DFT results

Formula	Space group	Case	Method	Average volume per atom [Å^3/atom]
Al3Cu2	P-3m1, no. 164	+2% [11-20] uniaxial strain	TM	14.5